Simulation summary

thermal atomic layer deposition of molybdenum on Mo(110) from bis(cyclopentadienyl)molybdenum dihydride with HCOOH as the co-reactant, doses: 10 Pa for 2 s then 100 Pa for 10 s, with 5 s purges / a mean-field microkinetic model on RPBE//rev-vdW-DF2 (worse than guessing on published processes) (remark: this model missed its lab check; the precursor already loosens a ligand as it lands; the model has no sink for the precursor's carbon, so any that stays limits growth; no growth of Mo, with solid C favoured; that may be false, as this functional puts deposition too far uphill) / net Mo gain per ALD cycle at a substrate temperature of 300 °C 0.0079 atoms/nm²
amorphous multicomponent oxide with In, Ga and Zn cations in a mole ratio of 2:3:1, O atom (bonded to 3 Ga; 2.97 Å from the defect) at an O vacancy (charge 0; the missing O was bonded to 2 In and 2 Ga; nearest metals Ga at 1.6 Å, In at 2.0 Å, In at 2.2 Å, Ga at 2.2 Å and Zn at 3.5 Å) / LAK on r2SCAN geometries (remark: such values missed their lab check; a learned potential made the glass) / ¹⁷O quadrupole coupling constant (C_Q) 4.40 MHz
SiH3N(C(CH3)(NCH3))(CH3) adsorbed on Co/Si-terminated CoSi2(110) / optB88-vdW//rev-vdW-DF2 (remark: the same calculation in rev-vdW-DF2 missed its lab check on binding energies; some starts fell apart, so it may be short-lived) / harmonic free energy of adsorption at 10 Pa and 200 °C 0.49 eV / harmonic free energy of adsorption at 10 Pa and 300 °C 0.81 eV / harmonic free energy of adsorption at 10 Pa and 400 °C 1.12 eV
clean h-La2O3(0001), top La atom (originally bonded to 6 O) carrying 3 Cl and 2 py (the surface has 3 H on its O atoms; py = pyridine), simulation cell with a 1.20 nm² cross-section parallel to the surface / r2SCAN+rVV10 (remark: a state may be metastable) / net Bader charge on the La atom 2.13 e / summed ligand Bader charge -2.33 e / La atom outward displacement 1.47 Å / shortest La-surface bond distance, d_min 2.22 Å / residual coordination number of the La atom to the surface 3
oxidative reaction between the ClO⁻ ion and the Si–H bond of SiH(GeH3)2–H (model cluster for SiGe) in aqueous medium, multistep oxidation in 1 M etchant with 3 extra explicit solvent waters / LC-ωPBE-D3(BJ)/SMD//B3LYP-D4 (remark: this method missed its lab check; the change with temperature is unreliable; only the oxidant's O transfer was searched, and its Cl transfer may be much faster) / log10 of the Eyring rate constant per bond (s⁻¹) at 80 °C and 1 M etchant -7.7
GaAs(110), with one OH on each top Ga and one H on each top As, recoil ejection of Ga(OH) from the surface, kick along the outward normal to the group Ga(OH) as a whole, which has 3 Ga-As bonds to the surface and whose Ga lies 1.94 Å below the highest atom, 1.35 nm² cell at 0 K, one trajectory after a recoil of 6.641 eV / r2SCAN molecular dynamics (remark: may be off, as the trajectory didn't conserve energy well) / strongest force attracting the Ga(OH) species back towards the surface 2.51 eV/Å / vertical displacement of Ga(OH) at maximum force 1.27 Å / polar ejection angle θ of Ga(OH) at the moment of escape 57 ° / in-plane COM kinetic energy of the outgoing Ga(OH) as it escapes the surface 0.62 eV / internal kinetic energy E_kin,int of Ga(OH) on clearing the surface 0.06 eV / slab kinetic energy as Ga(OH) clears the surface 0.74 eV
InGaZnO4 [P2/m], Ga on Zn's site next to Zn on Ga's site, with its cations ordered, net spin 1 μB at charge +1 and 0 μB at charge 0, in a metastable form at charge 0 / HISS + one-dimensional multiphonon theory with HSE06 coupling (remark: the carrier changes its orbital on the way; other routes probably dominate; such values missed their lab check badly, and real capture can be far faster) / direct nonradiative multiphonon electron capture cross section at T = 300 K, initial charge state +1 3.3e-24 cm²
reaction TiCpCl* → Ti(Cp)* + Cl* on Si/Ti-terminated Ti5Si3(0001) / harmonic transition-state theory on optB88-vdW//rev-vdW-DF2 (remark: the same calculation in rev-vdW-DF2 missed its lab check on barriers; the program warned about an electronic state) / log10 of the forward rate coefficient in s⁻¹ at 200 °C 8.0 / log10 of the forward rate coefficient in s⁻¹ at 300 °C 8.9 / log10 of the forward rate coefficient in s⁻¹ at 400 °C 9.6 / log10(k_rev/s⁻¹) at 300 °C, per site at unit coverages 3.1
Zn and Sn co-doped wurtzite GaN (25% and 25% of cation sites, respectively), stress-free, Ga24Zn12Sn12N48 SQS supercell, one configuration / r2SCAN+rVV10 (remark: the gap is narrow, which makes responses unsure) / effective polar phonon frequency normal to the c axis 492 cm^-1 / c-axis effective polar phonon wavenumber 475 cm^-1
amorphous Ga-Zn-O with Ga:Zn = 1:2, O atom (bonded to 1 Ga and 3 Zn; 2.92 Å from the defect) at an O vacancy holding one H (charge -1; as H on metal; the missing O was bonded to 2 Ga and 1 Zn; nearest metals Zn at 1.8 Å, Ga at 1.9 Å, Ga at 2.1 Å, Zn at 2.7 Å and Ga at 3.4 Å) / LAK on r2SCAN geometries (remark: such values missed their lab check; a learned potential made the glass; metals trap two of the electrons, and in HSE06 such forms are almost never as stable as charge +1) / ¹⁷O quadrupole coupling constant (C_Q) -1.48 MHz
ordered Ga0.25Al0.75P [P-43m], Co_i, atomically ordered alloy / DFT-HSE06 / nearest-neighbor Co-Al distance (charge state +1) 2.49 Å / nearest-neighbor Co-P distance (charge state 0) 2.39 Å
polar orthorhombic (Pca21) HfO2 with La on 6.25% of the cation sites and compensating vacancies on 1.56% of the O sites, clamped to the polar phase's (111) plane at -1% biaxial strain, in its own lowest orientation, one quasi-random Hf30La2O63 cell / r2SCAN+rVV10 / effective coordination number (ECN) of La 6.5 / mean bond length at La sites 2.381 Å / effective coordination number (ECN) of Hf 6.6 / mean bond length at Hf sites 2.123 Å / effective coordination number (ECN) of O 3.3 / mean bond length at O sites 2.128 Å
P21/c monoclinic phase of HfO2 with La dopants on 6.25% of cation sites and W co-dopants on 3.12%, stress-free, Hf29La2WO64 SQS supercell, one configuration / DFT-HSE06 (remark: not checked against measurements) / calculated band gap (counting any defect levels) 4.06 eV
amorphous In-Ga-O with In:Ga = 3:1, In atom (bonded to 5 O; 3.44 Å from the defect) at an O vacancy (charge +2; the missing O was bonded to 3 In; nearest metals In at 2.5 Å, In at 2.6 Å, In at 2.9 Å, Ga at 3.1 Å and In at 3.2 Å) / DFT-r2SCAN (remark: not checked against measurements; a learned potential made the glass; includes a lasting rearrangement of the glass; without the cell's charged background, about 0.2 eV higher per unit of positive charge; with the core hole its sign may differ) / initial-state ΔBE(In 1s) vs. the In mean in the defect-free film 0.67 eV / initial-state chemical shift of the In 1s XPS binding energy from the same atom's defect-free value -0.02 eV
reaction SiH3OC(CH3)(CHC(CH3)(O))* → SiH2OC(CH3)(CHC(CH3)(O))* + H* at the Ni/Si-terminated NiSi(010) surface, with lattice constants b < a < c / RPBE//rev-vdW-DF2 (remark: a lower, chelated state may have been missed; the barrier may be too low, as DFT didn't follow the whole path) / activation energy (Ea) relative to the adsorbed reactant state 0.15 eV
amorphous Ga-Zn-O with Ga:Zn = 2:1, Ga atom (neighbours O at 1.82, 1.87, 1.88 and 1.88 Å; nearest metal Ga at 2.87 Å; 2.18 Å from the defect) at an O vacancy holding two H (charge +1; as H2; the missing O was bonded to 2 Ga and 2 Zn; nearest metals Ga at 2.2 Å, Ga at 2.3 Å, Zn at 2.3 Å, Zn at 2.4 Å and Zn at 3.4 Å) / HSE06 on r2SCAN geometries (remark: not checked against measurements; a learned potential made the glass; this method's Ga and In couplings were 30 to 70% too small in two measured radicals; the isotropic part lacks core polarization; this form is never the stable one in HSE06) / A_iso(⁶⁹Ga) 25.8 MHz / smallest-magnitude ⁶⁹Ga A-tensor principal value 22.5 MHz / principal value of A(⁶⁹Ga) with the second-largest magnitude 22.9 MHz / ⁶⁹Ga hyperfine coupling Azz (largest-magnitude principal value) 32.0 MHz
rhombohedral Bi2Te3 [R-3m], Gd on Bi's site / r2SCAN+rVV10 / gadolinium Bader net charge at a total defect charge of 0 1.75 e
first transition state in the aqueous cleavage of the Si-O bond of Si(OSiH3)2F-OSiH3 (a cluster model of SiO2) by acetic acid, 3 further explicit waters, etchant at 1 mol/L, associative path; at this point: Si-O forms / ωB97M-V/SMD//B3LYP-D4 / Wiberg bond index (WBI) for the Si-O bond to the departing group 0.71 / partial charge on the central Si from IAO population analysis 1.93 e / leaving O atom charge (IAO) -1.00 e / WBI(Si–O, forming) 0.24
the reaction hfac* → CF2C(O)CHC(CF3)O* + F* on Al/Cu-terminated η2-CuAl(001) (axes b < c < a), hfac: hexafluoroacetylacetonate / rev-vdW-DF2 / transition-state C–F bond length for the bond being broken 1.57 Å / transition-state imaginary-mode wavenumber with immobile slab atoms, sign dropped 49 cm^-1 / net Bader charge on the adsorbate in the activated complex -2.51 e / ZPE correction to the forward barrier -0.03 eV
HfZrO4 [Pc], F on O's site, on the O site with 1 Hf + 2 Zr neighbours at a mean 2.11 Å, net spin 1 μB at charge 0 and 0 μB at charge -1 / DD-r2SCAN (remark: a lower electronic state was found; such values missed their lab check) / vertical photoionisation energy for electron release from charge state -1 1.90 eV
AlN (aluminium nitride), Ga_Al–Si_Al complex, ground-state configuration in each charge state / DFT-r2SCAN (remark: its two charges lie on unlike sites or axes; not checked against measurements) / (+1/-1) charge transition level above the VBM 4.79 eV / pressure coefficient of ε(+1/-1) − EV 23 meV/GPa / pressure dependence of the (+1/-1) level depth below EC, d(EC − ET)/dP 19 meV/GPa
β-carborundum, Mg_Si, 3C polytype, charge 0, spin 1, about C3v symmetry, nucleus: Si with 4 C at 1.89 Å, 3.43 Å from the atom with the most spin, mean of 3 alike / DD-PBE0 on HSE06 geometries (remark: the isotropic part lacks core polarization) / Fermi-contact hyperfine coupling a for silicon-29 1.87 MHz / b(²⁹Si) (A∥ = a + 2b) -0.13 MHz
WO2 adsorbed on Si-terminated tetragonal WSi2(112) precovered with 12.1 O per nm², 1.24 nm² cell / RPBE//rev-vdW-DF2 (remark: the same calculation in rev-vdW-DF2 missed its lab check on clean surfaces; the surface itself rearranges; the layer rearranges into a higher form than its reference, and a lower one may exist; an adsorbed state may be short-lived; may include a further rebuilding of the surface) / energy of adsorption (negative = exothermic) -3.65 eV
Ir (iridium) [Fm-3m], randomly distributed substitutional Ga on Ir sites, N_defects/N_sites = 12.0/100 / r2SCAN on PBEsol geometries / approximate relative contribution of iridium to the PDOS at EF 98 % / approximate relative contribution of gallium to the PDOS at EF 2 %
anion-doped polar o-Hf0.5Zr0.5O2 with 1.56% of the anion sites occupied by C and 1.56% of the O sites vacant as charge compensation, zero stress, single Hf16Zr16CO62 SQS cell, homogeneous polarization switching with polar and spacer layers interchanged / r2SCAN+rVV10 (remark: this method missed its lab check; real films switch at far lower fields) / intrinsic coercive field from max. dE/dP along the path, forward switching 9.7 MV/cm / intrinsic Ec from the steepest slope of the path (backward) 8.5 MV/cm
amorphous multicomponent oxide with In, Ga and Zn cations in a mole ratio of 2:1:1, O atom (neighbours In at 2.08 Å (which has 5 O), In at 2.10 Å (4 O), In at 2.27 Å (4 O), In at 2.30 Å (5 O); 2.69 Å from the defect) at an O vacancy (charge 0; the missing O was bonded to 3 In and 1 Zn; nearest metals Zn at 1.5 Å, In at 2.1 Å, In at 2.1 Å, In at 2.6 Å and In at 3.5 Å) / LAK ΔSCF on r2SCAN geometries (remark: not checked against measurements; a learned potential made the glass; it may ionize in a larger cell) / O 1s chemical shift in binding energy, referenced to the average of all O sites in the defect-free film 0.32 eV
hexagonal germanium(IV) oxide, Hf_Ge–Hf_Ge complex, charge +1, spin 1/2, about C1 symmetry, nucleus: Ge with 4 O at 1.72 to 1.75 Å, 3.68 Å from the atom with the most spin / DD-PBE0 on HSE06 geometries (remark: a lower, rearranged state exists) / spin density integrated over the atom's Voronoi cell 0.000 electrons
gaseous TaH3, name: tantalum trihydride / G0W0@ωB97X-D3(BJ)//ωB97X-D3(BJ) (remark: not checked against measurements) / EB of occupied level 1 (numbered from the HOMO, degenerate levels grouped) 7.7 eV / EB of occupied level 2 (numbered from the HOMO, degenerate levels grouped) 8.3 eV / EB of occupied level 3 (numbered from the HOMO, degenerate levels grouped) 11.0 eV / EB of occupied level 4 (numbered from the HOMO, degenerate levels grouped) 11.1 eV / EB of occupied level 5 (numbered from the HOMO, degenerate levels grouped) 12.6 eV
tetragonal strontium titanium trioxide [I4/mcm], Mo_Ti, charge -1, spin 3/2, about C4h symmetry, nucleus: Ti with 6 O at 1.88 to 1.99 Å, 3.9 Å from the atom with the most spin, mean of 6 alike / DFT-HSE06 (remark: not checked against measurements; some of the distortion may be the host's own) / ⁴⁷Ti quadrupolar coupling constant -12.4 MHz / EFG asymmetry parameter η 0.03
a single Nb adatom on Ni(111) / RPBE / shortest adatom–Ni bond length at the global-minimum site 2.25 Å / adsorption height at the most stable site, measured from the clean surface's topmost atom 1.64 Å / net atomic charge from Bader analysis at the most stable site 0.83 e / abs(ms) of the adatom from Hirshfeld partitioning, lowest-energy adsorption site 0.27 Bohr magnetons / E_hcp − E_fcc -0.099 eV
Ni2Al3 [P-3m1], N_i, alternative low-energy N site with 4 Al neighbours, off-lattice Ni relaxation, 1.32 Å from the closest ideal Ni position / RPBE on rescaled r2SCAN geometries (remark: not checked against measurements; the lowest interstitial has a host atom off its site, which may take a high barrier to reach) / relative energy above the r2SCAN lowest-energy site, where N has 4 Al nearest neighbors and host Ni atoms are relaxed off their lattice sites, no ZPE 0.00 eV
tetragonal PbTiO3 [P4mm], Ce on Pb's site / DD-RSH-CAM (remark: not checked against measurements) / ZPL (e⁻ capture at q = +2) 2.69 eV / Franck–Condon shift for electron capture at charge +2 1.19 eV / average phonon energy for electron capture in charge state +2 66 meV / S (Huang–Rhys, lower bound) for e⁻ capture at q = +2 18.0 / classical electron capture barrier for charge state +2 0.48 eV / luminescence band maximum for radiative capture of an electron by the defect with charge +2 1.51 eV